Formula & Space group & Theory & Calculated band gap [eV] \\
\hline
YInI₄ & C2/m, no. 12 & HSE06 & 1.86 \\
Ag₄CuCl₅ & R3m, no. 160 & r²SCAN+rVV10 & 0.46 \\